Task: estimate the r2SCAN meta-GGA result for Zr<sub>2</sub>CoNi<sub>3</sub>Si<sub>4</sub> (C222).
Answer: crystallographic density D<sub>x</sub> 6.492 g cm⁻³, average nearest-neighbor distance 2.376 angstrom, lattice parameter a 5.306 angstrom, unit-cell edge length b 9.619 angstrom, lattice parameter c 5.311 angstrom and average nearest-neighbor distance around Zr (CN = 16) 2.975 angstrom